At the transition-state theory on HSE06-D3(BJ)//r2SCAN+rVV10 level, H2 adsorbed on methylated amorphous SiO2 (a model of SiOCH), with 2.8 Si-CH3 and 1.4 OH per nm², carrying the product of O-H* + Ru(PhEt)(Et-chd) → O-Ru(PhEt)(Et-chd·H)* (surface cell area 1.45 nm²) (remark: not checked against measurements; one patch of a glass that a learned potential made; the slab may have a lower form) shows a log10 of the rate constant for non-dissociative desorption in s⁻¹ at 150 °C of 11.9, a log10 of the rate constant for non-dissociative desorption in s⁻¹ at 250 °C of 11.9, a log10 of the rate constant for non-dissociative desorption in s⁻¹ at 350 °C of 11.8 and a log10 of the rate constant for non-dissociative desorption in s⁻¹ at 450 °C of 11.8.